DFT results

1. CuAu-I ordered InGaAs2, complex formed by substitutional zinc on the gallium site and a gallium monovacancy, alloy in an ordered configuration: HSE06 hybrid DFT (remark: Zn_Ga–v_Ga(-1) can rearrange into a lower defect; Zn_Ga–v_Ga(-2) is lower with its parts further apart; the host may rearrange around Zn_Ga–v_Ga(-2); Zn_Ga–v_Ga can rearrange into a lower defect) E(-1/-2) - E_VBM 0.12 eV, E_CBM - E(-1/-2) 0.51 eV
2. rhombohedral BiScTe3 (R3m, #160), substitutional nitrogen on the tellurium site, 3a (0, 0, 0.82), allowed μi giving the lowest defect ΔHf: r2SCAN+rVV10 with HSE06 band edges defect formation energy E^f for a mid-gap Fermi level 1.09 eV
3. monoclinic C4H20MnN4Te2 (C2/c, #15), neutral hydrogen monovacancy, Wyckoff position 8f (0.06, 0.12, 0.33), in the H-rich limit: r2SCAN+rVV10 E_form 1.24 eV
4. clinopyroxene CaZnGe2O6 (C2/c, #15), (1 1 -1) surface plane, terminated by Ge over O: r2SCAN meta-GGA position of filled surface states above the valence band edge 0.16 eV, scalar surface stress ½ Tr f (positive if tensile) -0.7 N/m
5. rhombohedral BaIr2Cu (R3m, #160), (10-11) surface plane, terminated by a half-occupied layer of Cu over Ir and, on the other side, terminated by a half-occupied layer of Cu over Ba: r2SCAN meta-GGA average surface energy 1.54 J/m², mean tensile surface stress τ (in-plane average) 1.1 N/m
6. spinel zinc indate (Fd-3m, #227), substitutional aluminum on the zinc site: r2SCAN with HSE06 band edges E(+1/0) - E_VBM 2.92 eV, E_CBM - E(+1/0) 0.03 eV
7. monoclinic hafnium dioxide (P21/c, #14), complex formed by substitutional calcium on the hafnium site and substitutional lanthanum on the hafnium site: HSE06 hybrid DFT (remark: the host may rearrange around Ca_Hf–La_Hf(0); the host may rearrange around Ca_Hf(0); the host may rearrange around La_Hf(+2)) pair binding energy for Fermi level at the host's own trapped hole's level (positive if bound) 0.54 eV
8. orthorhombic Sr3AlSb3 (Cmce, #64), substitutional lanthanum on the strontium site, on the 16g position, fractional coordinates 0.18, 0.2, 0.87: r2SCAN+rVV10 with HSE06 band edges (remark: further charges may be stable) number of singly occupied orbitals in the +1 charge state 0.00, number of singly occupied orbitals in the 0 charge state 1